Computed values

rev-vdW-DF2 predicts that P atom adsorbed on the Cu(111) surface has a smallest bond length between P of the adsorbate and Cu of the surface of 2.22 angstrom.